Simulation summary

r2SCAN meta-GGA run on Hf1 Na1 O6 Sb1 Sr1 (F-43m, cubic) finished: Sb–O nearest-neighbor distance = 1.96 Å, Hf–O nearest-neighbor distance = 2.05 Å, Na–O nearest-neighbor distance = 2.84 Å, Sr–O nearest-neighbor distance = 2.84 Å